First-principles data

| crystal | symmetry | system | functional | remark | result |
|---|---|---|---|---|---|
| Si-N bond breaking in silicon nitride (modeled by the cluster Si(NH2)2(OH)-NHSiH3) by an aqueous F⁻/NH4⁺ etchant | - | associative mechanism, not the lowest pathway located, 3 additional explicit waters, preformed etchant complex at 1 mol/L | ωB97M-V/C-PCM//B3LYP-D4 | this method missed its lab check; ωB97M-V's Si-N barriers are far below those from measured etch rates | Gibbs energy barrier at 25 °C (largest rise from the reactants or any minimum reached first) 61.2 kJ/mol |
| amorphous SiO2 | - | reaction Si-O + NH3 → Si-NH2 + H-O of one molecule with one Si-O bond, mean over 3 typical bonds | r²SCAN+rVV10 | barely checked against measurements; a learned potential made the glass; probably about 0.2 eV too low, to judge by coupled cluster on molecules | transition-state energy (relative to the free gas and the empty glass) 1.72 eV |
| OOH* → OH* + O* on W(110) | - | - | RPBE//rev-vdW-DF2 | the saddle is mainly another motion than the bond's breaking | activation barrier from the adsorbed reactant 0.01 eV |
| gas-phase dissociative ionization e⁻ + InMe3(SMe2) → InMe3 + Me2S⁺ + 2 e⁻ | - | - | r²SCAN-D4//ωB97X-D3(BJ) | not checked against measurements | thermochemical threshold energy at 0 K 8.96 eV |
| low-density a-InGaZnO4 (ρ = 5.53 g/cm³) | - | O atom (bonded to 1 In and 2 Ga; 3.97 Å from the defect) (the lower in shift of 2 such) at interstitial H (charge +1; as a hydroxyl; nearest metals Zn at 2.3 Å, Zn at 2.4 Å, In at 2.5 Å, Ga at 2.7 Å and Ga at 3.4 Å) | r²SCAN | not checked against measurements; a learned potential made the glass; without the cell's charged background, about 0.2 eV higher per unit of positive charge; with the core hole its sign may differ | initial-state O 1s binding-energy shift (relative to its element's mean in the defect-free film) -0.11 eV; initial-state O 1s binding-energy shift (relative to the same atom without the defect) -0.02 eV |
| clean platinum (111) surface | - | ordered monolayer of the thiol C12H26S (R-SH → RS* + ½ H2, R = dodecyl), surface density 5 molecules per nm², 1 in each cell | r²SCAN+rVV10 on rev-vdW-DF2 geometries | not checked against measurements | reaction energy per molecule (from the uncoated surface and the gas, negative if favourable) -2.52 eV; work function of the uncoated surface 5.84 eV |
| alpha-aluminum(III) oxide | - | C-for-Al substitution (C_Al), charge state 0, 1 unpaired spin, C displaced from the lattice site, defect density 1e20 cm⁻³ | r²SCAN + T-matrix and Boltzmann transport | this method missed its lab check; leaves out scattering by the defect's spin or reorientation | mean phonon-defect scattering rate from the mass change alone (2 THz) 0.021 ns⁻¹; mean phonon-defect scattering rate from the mass change alone (3 THz) 0.11 ns⁻¹; mean phonon-defect scattering rate from the mass change alone (4 THz) 0.35 ns⁻¹; mean phonon-defect scattering rate from the mass change alone (6 THz) 2.1 ns⁻¹; mean phonon-defect scattering rate from the mass change alone (8 THz) 9.9 ns⁻¹; mean phonon-defect scattering rate from the mass change alone (12 THz) 17 ns⁻¹ |
| Si | Fd-3m | S on Si's site at the extrinsic stacking fault on (111), charge 0 | HSE06 on r²SCAN geometries (VASP) | not checked against measurements | segregation energy (on the site nearest the fault plane, negative if bound) -0.105 eV; segregation energy (on the lowest site near the fault, negative if bound) -0.123 eV |
| ZrO2:Ge (P21/c monoclinic, Ge on 12.5% of cation sites) with the dopants filling neighbouring cation layers in turn, the layers normal to the b axis of the polar phase | - | fully relaxed Zr28Ge4O64 supercell | r²SCAN+rVV10 | the monoclinic phase is strongly distorted | effective coordination number of Ge 4.9; mean bond length of Ge 1.860 Å; effective coordination number of Zr 6.5; mean bond length of Zr 2.131 Å; effective coordination number of O 3.1; mean bond length of O 2.085 Å |
| amorphous In2O3 | - | O atom (neighbours In at 2.09 Å (which has 5 O), In at 2.12 Å (5 O), In at 2.23 Å (7 O)), non-defective cell, melt-quench realization 1, spectrum broadened by 1 eV, photon energies calibrated using the experimental ZnO peak | LAK with a full core hole on r²SCAN geometries | not checked against measurements; a learned potential made the glass | peak cross-section of the O K-edge absorption (1st of 4 peaks) 0.99 Mb; peak cross-section of the O K-edge absorption (2nd of 4 peaks) 0.64 Mb; peak cross-section of the O K-edge absorption (3rd of 4 peaks) 0.75 Mb; peak cross-section of the O K-edge absorption (4th of 4 peaks) 0.48 Mb |
| gas-phase dissociative electron attachment e⁻ + Li(dmae) → Li⁻ + dmae | - | dmae: 2-dimethylaminoethoxo | CCSD(T)//ωB97X-D3(BJ) | not checked against measurements | thermochemical threshold energy at 0 K 3.77 eV |
| pseudomorphic ruthenium on nickel (110) | - | - | r²SCAN+rVV10 | this method missed its lab check on wetting | energy per atom to add monolayer 1 from the unstrained bulk metal (negative if it wets) 0.69 eV; energy per atom to add monolayer 2 from the unstrained bulk metal 0.55 eV; energy per atom to add monolayer 3 from the unstrained bulk metal 0.73 eV; change in surface energy from the first monolayer, against the bulk metal 1.30 J/m²; binding energy per atom of the first monolayer against free atoms (positive if bound) 5.98 eV; energy per atom to bury the first monolayer under the substrate's top layer -0.21 eV |